Task: estimate the PBEsol on HSE06 geometries result for the Ti_Zr–Fᵢ center in m-ZrO₂ (charge -2, spin 1/2, about C1 symmetry, nucleus: Zr with 7 O at 2.08 to 2.25 Å, 3.39 Å from the atom with the most spin) (remark: hardly checked against measurements for such a metal; the isotropic part is numerically unsure by about 3 MHz; the isotropic part lacks core polarization).
Answer: a_iso(⁹¹Zr) -5.91 MHz